{"formula": "4H-SiC", "sg": "P63mc", "case": "Ga on Si's site next to interstitial H, on the quasi-cubic site of Si, net spin 1 μB at charge -1 and 0 μB at charge -2", "xc": "HISS", "remark": "one charge is never the lowest (negative U); the pair isn't bound at some charges; this method missed its lab check", "double acceptor level (−/2−) above Ev [eV]": 1.91, "double acceptor level (−/2−) below Ec [eV]": 1.77}
{"formula": "β-Ga2O3", "sg": "C2/m", "case": "S on O's site next to a vacancy of Ga, on the Ga site with 4 O neighbours at a mean 1.84 Å and the O site with 3 Ga neighbours at a mean 1.87 Å, net spin 1 μB at charge +2 and 0 μB at charge +1, in a metastable form at charge +1", "xc": "DD-r2SCAN", "remark": "it has rearranged away from the named sites; one charge is never the lowest (negative U); the same atoms are lower as another defect", "double donor level (2+/+) above Ev [eV]": 3.85, "double donor level (2+/+) below Ec [eV]": 1.69}
{"formula": "monoclinic HfO2", "sg": "P21/c", "case": "N on O's site next to N on O's site, in its lowest form at each charge", "xc": "DFT-HSE06", "remark": "the spin is unsure; its two charges lie on unlike sites or axes; not checked against measurements", "triple donor level (3+/2+) above Ev [eV]": 2.09, "pressure derivative of the (+3/+2) level position above the valence-band maximum [meV/GPa]": -5, "pressure coefficient of the energy separation from the (+3/+2) level up to the CBM [meV/GPa]": 5}
{"formula": "alpha-Al2O3", "sg": "No. 167", "case": "complex formed by a Zn dopant on an Al site and a H interstitial defect, most favourable atomic arrangement for each defect charge", "xc": "HSEsol", "remark": "not checked against measurements", "donor level (+/0) above Ev [eV]": 0.50, "pressure derivative of the (+1/0) level position above the valence-band maximum [meV/GPa]": -8, "pressure coefficient of the energy separation from the (+1/0) level up to the CBM [meV/GPa]": 57}
{"formula": "hexagonal La2O3", "sg": "P-3m1", "case": "F on O's site, on the O site with 6 La neighbours at a mean 2.73 Å, net spin 0 μB at charge +1 and 1 μB at charge 0", "xc": "DD-r2SCAN", "remark": "the host itself traps this carrier about as well", "donor level (+/0) above Ev [eV]": 5.52, "donor level (+/0) below Ec [eV]": 0.51}
{"formula": "gallium interstitial in hydrogenated SiCN glass, 21 at.% hydrogen", "case": "ground-state site in each structural model, averaged over models", "xc": "PBEsol on r2SCAN geometries", "remark": "not checked against measurements; the glass is a bond-switching model; the guest binds to a flaw of the glass in some cells", "donor level (+/0) above Ev [eV]": 2.22}
{"formula": "α-quartz SiO2", "case": "complex formed by a F dopant on an O site and a S dopant on an O site, spin state with total moment 1 μB for defect charge 0 and 0 μB for defect charge -1, metastable form of the defect at charge 0", "xc": "HISS", "remark": "it has rearranged away from the named sites; one charge is never the lowest (negative U); this method missed its lab check", "acceptor level (0/−) above Ev [eV]": 5.11, "acceptor level (0/−) below Ec [eV]": 3.86}
{"formula": "MgZnO2", "sg": "No. 26", "case": "Ru dopant on a Zn site, ordered alloy", "xc": "r2SCAN with HSE06 band edges", "remark": "less sure for a partly filled d or f shell; the host's gap may be too narrow", "double donor level (2+/+) above Ev [eV]": 1.99, "double donor level (2+/+) below Ec [eV]": 1.88, "donor level (+/0) above Ev [eV]": 2.67, "donor level (+/0) below Ec [eV]": 1.20}
{"formula": "cubic BAs", "sg": "No. 216", "case": "Ti dopant on a B site, overall spin moment 1 μB when the defect charge is 0, 2 μB when it is -1", "xc": "DFT-r2SCAN", "remark": "this method missed its lab check", "acceptor level (0/−) above Ev [eV]": 1.05, "acceptor level (0/−) below Ec [eV]": 0.33}
{"formula": "zincblende ZnS", "case": "Ge dopant on a Zn site", "xc": "r2SCAN with HSE06 band edges", "remark": "a charge may not be stable; the host's gap may be too narrow", "double donor level (2+/+) above Ev [eV]": 1.44, "double donor level (2+/+) below Ec [eV]": 1.94, "donor level (+/0) above Ev [eV]": 1.67, "donor level (+/0) below Ec [eV]": 1.70}
{"formula": "cubic GaAs", "case": "Cu dopant on a Ga site, overall spin moment 2 μB when the defect charge is 0, 1 μB when it is -1", "xc": "DFT-HSE06", "acceptor level (0/−) above Ev [eV]": 0.20, "acceptor level (0/−) below Ec [eV]": 1.15, "observed": "GaAs (zincblende, F-43m): defect level above the valence band = 0.44 eV (for Cu, acceptor), defect level above the valence band = 0.145 eV (for Cu, acceptor)"}
{"formula": "an extra Fe atom in amorphous Si3N4", "case": "mean over cells' lowest sites", "xc": "DD-PBE0 on r2SCAN geometries", "remark": "not checked against measurements; a learned potential made the glass; the guest binds to a flaw of the glass in some cells", "double donor level (2+/+) above Ev [eV]": 2.47}